crystal & symmetry & functional & result \\
\hline
HfV₃C₂As₂ & P3m1, trigonal & r²SCAN & electric field gradient (EFG) Vzz at hafnium nuclei 7.00 ×10²¹ V/m²; Hf-site field-gradient asymmetry parameter 0.00; unsigned quadrupole coupling constant (QCC) of Hf 570 MHz; position of the highest-frequency peak in the hafnium NQR spectrum 122 MHz \\
YAl₃N₄ & Cm, monoclinic & r²SCAN & 4d-projected electron count per Y site in the occupied bands 1.5; centroid of the occupied Y 4d PDOS (E_VBM = 0) -2.31 eV; 3p-projected electron count per Al site in the occupied bands 0.8; centroid of the occupied Al 3p PDOS (E_VBM = 0) -3.03 eV; 2p-projected electron count per N site in the occupied bands 4.4; centroid of the occupied N 2p PDOS (E_VBM = 0) -2.24 eV \\
MnSnSe₃ & P2₁/m, monoclinic & r2SCAN+rVV10 & stiffness matrix element C46 -3.3 GPa \\
Y4ScSe5 & I4/mmm & r²SCAN & real relative permittivity (n² − k²) at 633 nm -4.9; ε″(633 nm) 2.4 \\
Sc₃MgZr₄ & P-1, triclinic & r²SCAN & intraband plasma frequency 2.02 eV; square root of the mean-square Fermi velocity 1.82 ×10⁵ m/s; interconnect figure of merit ρλ 24.0 ×10⁻¹⁶ Ω m²; minimum plasma frequency 1.72 eV; largest intraband plasma frequency 2.31 eV; best-axis ρλ 19.4 ×10⁻¹⁶ Ω m² \\
Ti₂CrCoRh₂Al₂ & P-4m2, tetragonal & r2SCAN with spin–orbit coupling & magnetic anisotropy constant K -0.32 MJ/m³; magnetocrystalline anisotropy (MCA) -0.11 meV per magnetic atom; spin magnetization 0.11 T \\
HoIr3B2 & P6/mmm & r²SCAN & stiffness matrix element C11 481 GPa; stiffness matrix element C12 132 GPa; stiffness matrix element C13 208 GPa; stiffness matrix element C33 354 GPa; stiffness matrix element C44 138 GPa \\
AgCuGa₂Se₄ & I-4, tetragonal & r2SCAN shifted to the HSE06 gap & long-wavelength refractive index 2.79; optical dielectric constant 7.76; refractive index n (λ = 589 nm) 3.07; long-wavelength birefringence 0.020; birefringence at a wavelength of 589 nm 0.099; energy at which direct absorption first reaches 1 per micrometre 1.43 eV \\
Sr₃YFe₂O₉ & P-3m1, trigonal & r2SCAN+U & V/N 12.6 A^3/atom \\
Ti2CuGa & P4/mmm & r²SCAN & 3d-projected electron count per Ti site in the occupied bands 2.9; occupied Ti 3d band centre relative to EF -1.71 eV; 3d-projected electron count per Cu site in the occupied bands 9.6; occupied Cu 3d band centre relative to EF -3.35 eV; 4s-projected electron count per Ga site in the occupied bands 1.3; occupied Ga 4s band centre relative to EF -6.97 eV \\
Sc₇Rh₂Te₂ & Imm2, orthorhombic & r²SCAN & dip position in the reflection spectrum 500 nm; R at the reflectance dip 36 % \\
LaTaN2 & Pnma & r²SCAN & V/N 14.0 A^3/atom \\
Cu3PSe4 & I-42m & r²SCAN & stiffness matrix element C11 98.5 GPa; stiffness matrix element C12 57.6 GPa; stiffness matrix element C13 60.9 GPa; stiffness matrix element C33 94.9 GPa; stiffness matrix element C44 42.3 GPa; stiffness matrix element C66 40.7 GPa \\
C₈H₈CuN₂O₆ & P2₁/c, monoclinic & r2SCAN+rVV10 & stiffness matrix element C11 33.9 GPa; stiffness matrix element C12 13.8 GPa; stiffness matrix element C13 8.1 GPa; stiffness matrix element C22 28.8 GPa; stiffness matrix element C23 -3.6 GPa; stiffness matrix element C33 39.5 GPa \\
RbLiRe2O8 & C2/m & HSE06 & calculated minimum direct energy gap 5.74 eV; calculated band gap including spin-orbit coupling 5.71 eV; calculated minimum direct band gap with spin-orbit coupling 5.72 eV \\
Mg4Pt5Sb4 & R3m & r²SCAN & absorption cross section per unit volume of a small sphere in water from 400 to 700 nm 19 μm²/μm³; absorption cross section per unit volume of a small sphere in water from 700 to 1350 nm 7.8 μm²/μm³ \\
ScRhAs & P-62m, hexagonal & r²SCAN & ρ × λ (worst axis) 25.3 ×10⁻¹⁶ Ω m² \\
Sc₂CrF₈ & C2/m, monoclinic & r2SCAN+U & E above hull 37 meV per atom; calculated density 3.49 g/cm^3 \\
Li₂CuW₂O₈ & P-1, triclinic & r2SCAN+U & E above hull 0.0 meV per atom; calculated density 6.85 g/cm^3 \\
orthorhombic BaGeO₃ & - & r²SCAN & 2p-projected electron count per O site in the occupied bands 5.1; centroid of the occupied O 2p PDOS (E_VBM = 0) -1.54 eV \\
TaRuRhGe & I-4m2, tetragonal & r²SCAN & bare intraband plasma frequency ħω_p 2.71 eV; minimum unscreened ħω_p over polarizations 1.98 eV; lowest plasmon energy ħω_pl 22.63 eV; solar absorptivity of the opaque material 46 %; VLT (10 nm film) 16 %; width of the hyperbolic frequency range 0.00 eV \\
MoMn₂Ni₉ & P4/mmm, tetragonal & r²SCAN & stiffness matrix element C11 294 GPa; stiffness matrix element C12 164 GPa; stiffness matrix element C13 161 GPa; stiffness matrix element C33 289 GPa; stiffness matrix element C44 142 GPa; stiffness matrix element C66 142 GPa \\
ZrNbAl & I4/mmm & r²SCAN & R(450 nm) 53 %; R(550 nm) 49 %; R(633 nm) 52 %; R(650 nm) 52 % \\
KH₂F₃ & C2/c, monoclinic & HSE06 & calculated minimum direct energy gap 9.66 eV; calculated band gap including spin-orbit coupling 9.64 eV \\